Compound, Symmetry, System, Functional, Remark, Substitution energy [eV]
Au7InSn2Sb2, "Fmmm, #69", "Ag-on-Au substitution (Ag_Au) (6-fold site), sublattice concentration 1/14", MS-PBEl, doubtful: it includes the strain energy of another functional's geometry, 0.59
TaCuZn2, "P4mm, #99", "Li-on-Zn substitution (Li_Zn) (next to 4 Ta and 8 Zn), sublattice concentration 1/16", PET-OMAD-S (machine-learned potential), -, 0.29
Ba3ScRu2O9, "P-3m1, #164", "K-on-Ba substitution (K_Ba) (site 1 of 2), sublattice concentration 1/6", PBEsol, -, 2.88
Ni3In, P63/mmc, "Nb substituting for In, 1 in 6", PET-OMat-S (machine-learned potential), -, -0.95
Ca2IrCuN, P4/mmm, "Sb substituting for Ir, 1 in 6", r²SCAN+SOC, doubtful: it includes the strain energy of another functional's geometry, 1.65
In4Al3P6As, "R3m, #160", "Ge-on-In substitution (Ge_In) (site 1 of 4), sublattice concentration 1/12", SevenNet-l3i5 (machine-learned potential), -, 0.42
Y5Sc4In4, "P-1, #2", "Hf-on-Sc substitution (Hf_Sc), sublattice concentration 1/8", optB88-vdW, doubtful: it includes the strain energy of another functional's geometry, 0.49
ScNi2Al3, "P63/mmc, #194", "Au-on-Ni substitution (Au_Ni), sublattice concentration 1/16", MACE-MPA-0 (machine-learned potential), -, 0.28
PdTe2, "P-3m1, #164", "Al-on-Pd substitution (Al_Pd), sublattice concentration 1/9", AM05, doubtful: it includes the strain energy of another functional's geometry, 0.44
SrGa3Al4, P4/mmm, "Ge substituting for Al, 1 in 16", MACE-MPA-0 (machine-learned potential), -, 0.30
Mg2Zn2S3Se, "R3m, #160", "Al-on-Zn substitution (Al_Zn) (next to 4 S), sublattice concentration 1/8", r2SCAN, -, 1.15
Ga2B2P3Sb, "P1, #1", "Se-on-P substitution (Se_P) (site 2 of 6), sublattice concentration 1/12", MACE-MPA-0 (machine-learned potential), -, 0.21
InHS, "P-1, #2", "As-on-S substitution (As_S), sublattice concentration 1/8", TM, doubtful: it includes the strain energy of another functional's geometry, 2.13
Cu2In3Ga, "P-4m2, #115", "Sn-on-In substitution (Sn_In) (site 2 of 3), sublattice concentration 1/12", MS-B86bl, doubtful: it includes the strain energy of another functional's geometry, -0.07
MoAl4, "Cm, #8", "Mg-on-Mo substitution (Mg_Mo) (10-fold site), sublattice concentration 1/6", r2SCAN, -, 2.15
RbMgBi, "P4/nmm, #129", "Se-on-Bi substitution (Se_Bi), sublattice concentration 1/8", PBEsol, -, -0.70